Simulation summary

SmRuGe [P4/nmm], on the lattice of SmFeGe; N12; DOS within ~0.2 eV of EF: 2.518 states/eV per atom; DOS spin polarization near EF: 80.17 %; largest single-site spin moment (m_max): 5.570 μ_B
SiSe2 [P-3m1]; rev-vdW-DF2; calculated lowest direct band-gap energy E_dir: 1.067 eV